DFT results

compound & space group & method & hole eff. mass (b direction) [mₑ] & hole mass 13° off the a-axis [mₑ] & hole mass 13° off the ab-plane normal [mₑ] \\
\hline
monoclinic CaAgSe₂O₈ & C2/m & DFT (r2SCAN) & 1.4 & 4.2 & 15 \\